First-principles data

r2SCAN run on (11-22)-oriented hexagonal Zr2Fe3Ge surface [P6_3/mmc] finished: γ_surf = 2.2 J/m²
r2SCAN+rVV10 run on PbFeO(BO3) [Pnma] finished: modulus of elasticity in shear = 37 GPa, modulus of elasticity in tension = 96 GPa
r2SCAN run on GaZr6N4 [P63/mmc] finished: theoretical density = 6.96 g/cc, energy relative to competing phases = 97 meV/atom, cohesive energy = 6.61 eV per atom, total density of states (TDOS) at EF = 0.39 per eV per atom
r2SCAN+rVV10 run on C6H6O8N4F4 [P21/c] finished: formation energy per atom = -0.7 eV per atom
r2SCAN run on orthorhombic SmNiGa4 [Cmcm] finished: theoretical density = 7.85 g/cc, energy relative to competing phases = 18 meV/atom, total density of states (TDOS) at EF = 0.31 per eV per atom
r2SCAN run on rhombohedral Hf2Ta2SiC3 [R3m], ISPIN = 1 finished: formation energy per atom = -0.7 eV per atom
r2SCAN run on hexagonal Hf15Bi [P-6m2], ISPIN = 1 finished: theoretical density = 13.38 g/cc, cohesive energy = 6.11 eV per atom, total density of states (TDOS) at EF = 0.949 per eV per atom
the study of a defect in HSE06 (in r2SCAN's lattice) run on monoclinic InTa3O9 [P2_1/m], Ta-site Mo finished: depth of the defect donor level from the conduction band edge (HSE06 hybrid functional) = 1.54 eV, defect acceptor ionization energy EA − EV calculated with HSE06 = 3.56 eV, HSE06 ionization energy of the deepest defect level, measured from the nearer band edge = 1.54 eV
r2SCAN run on CaRh2Si2 [I4/mmm], (105) surface finished: γ_surf = 1.5 J/m²
r2SCAN run on Nb10C7 [C2/m], dilute H solute finished: E_sol(H_C) = -0.26 eV, ΔH_sol(H on C site) at saturation = 0.22 eV, volume change per H atom substituting for C = -2.9 Å^3
r2SCAN run on (201)-oriented orthorhombic ThCo2Ni3 surface [Cmmm] finished: WF = 4.0 eV
r2SCAN run on PrPd3S4 [Pm-3n] finished: theoretical density = 6.34 g/cc, energy relative to competing phases = -25 meV/atom, total density of states (TDOS) at EF = 0.44 per eV per atom
r2SCAN run on (02-21)-oriented L11 NiCu surface finished: γ_surf = 2.1 J/m²
r2SCAN run on orthorhombic Pd3Sb [Pmma] finished: volume = 16 Å³ per atom
r2SCAN run on KAsS2 [P1], no spin finished: volume = 29 Å³ per atom
r2SCAN+rVV10 run on orthorhombic Sc3Ni2Ga9 [Immm] finished: bulk modulus B = 101 GPa